Simulation summary

* α-cristobalite SiO2(101) with 4.9 single silanols per nm², etch step (*NH)2(*O)SiF + HF(g) + H2O(g) → (*NH)(*O)SiF2···*NH2 + H2O(g) (HF adding across the Si-N back bond, with H2O as the proton's relay; NH in place of two of the site's O neighbours), 1.63 nm² cell: RPBE//r2SCAN+rVV10 (remark: not checked against measurements; a better way to the gas may need less) desorption energy (E_des) of the gas-phase product 0.22 eV